First-principles data

SCAN gives Ca2AsPS6 [R3] (remark: doubtful: it includes the strain energy of another functional's geometry) an energy of mixing from CaPS3 and CaAsS3 in the R-3 structure of 3.575 meV/atom.

GGA-PBEsol gives LaYO3 (lanthanum yttrium oxide) [P-3m1] (at 5 GPa) a volume of 14 Å³/atom.

GGA-PBEsol gives Rb4Li2BiSb [Amm2] (-3% uniaxial strain along [001]) a volume of 39 Å³/atom.

r²SCAN gives Cd3Hg2S4Te [Imm2] (at 1 GPa) a calculated band gap of 0.3 eV.

LDA predicts that CsPdBr3 [C2/m] has a volume of 33 Å³/atom.

r²SCAN gives InGaPAs [P3m1] a lowest optical phonon at the zone centre (negative if imaginary) of 56.89 cm⁻¹.

MACE-MPA-0 (machine-learned potential) gives AgYOSe [P4/nmm] a formation energy of -2.0 eV/atom.

M06-2X gives AgLi2PS4 [I-42m] a calculated smallest direct gap of 6.247 eV.